Calculated properties

formula & space group & system & theory & result \\
\hline
post-perovskite MgGeO$_{3}$ & Cmcm, orthorhombic & - & LAK & electron band mass 0.31 mₑ \\
Pt2Zn4GaSi & P-62m & - & PET-MAD-S 1.6 (machine-learned potential) & formation enthalpy -0.43 eV per atom \\
CdB$_{2}$Te$_{4}$ & I422, tetragonal & same cell size and shape as PbB$_{2}$Te$_{4}$ & GGA-PBEsol & calculated bandgap 0.00 eV \\
As$_{2}$Te$_{5}$ & C2/m, monoclinic & +2% equibiaxial strain in (100) & rev-vdW-DF2 & mean atomic volume 31.3 Å³ per atom \\
KNaSr2Cl6 & R3 & +2.25% uniaxial strain along [11-20], other dimensions held & HSEsol & calculated smallest direct gap 6.436 eV \\
Mg2ZnAs2 & Ibam & -3% uniaxial strain along [001] & GGA-PBEsol & E$_{strain}$ 3.024 meV/atom; uniaxial stress σ (positive in tension) -1.724 GPa \\
La$_{3}$RhTe$_{2}$ & I4/mmm, tetragonal & - & PET-OMat-S (machine-learned potential) & min. optical phonon freq. at Γ (imag. as negative) 43.12 cm-1 \\
chalcopyrite CuBSe2 & I-42d & at 12 GPa & HSE & calculated bandgap 2.10 eV \\